{"compound": "Ba3CdO12Ti4", "space_group": "Im-3m", "method": "HSE06", "calculated E_g [eV]": 3.3}